Computed values

At the Boltzmann equation in r²SCAN level, HfTe4 in P4/mcc (remark: without scattering by electrons; metallic, and in good metals electrons carry most of the heat; the lattice part leaves out scattering by electrons, so may be too high) shows an electronic part of the thermal conductivity (WF law, r2SCAN, 300 K) of 9.30 W/m·K, a κ_L,max/κ_L,min at 300 K (r2SCAN, BTE) of 1.63, a lowest directional κ_L at 300 K (r2SCAN, phonon BTE) of 2.45 W/m·K and an average κ_L (r2SCAN, 300 K) of 2.97 W/m·K.
At the HSE06 level, Sc2SiS in Cmcm (remark: without scattering by electrons; metallic, and in good metals electrons carry most of the heat; the lattice part leaves out scattering by electrons, so may be too high) shows an electronic part of the thermal conductivity (WF law, r2SCAN, 300 K) of 19.00 W/m·K, a κ_L along a at 300 K (HSE06, BTE) of 19.55 W/m·K, a phononic thermal conductivity κ_ph parallel to the crystallographic b axis at 300 K from the BTE at the HSE06 level of 8.94 W/m·K, a κ_L along c at 300 K (HSE06, phonon BTE) of 21.34 W/m·K, an average isotopically pure lattice thermal conductivity at 300 K (BTE, HSE06) of 16.82 W/m·K and a maximum directional lattice thermal conductivity κ_lat at T = 300 K (BTE with HSE06 force constants) of 21.34 W/m·K.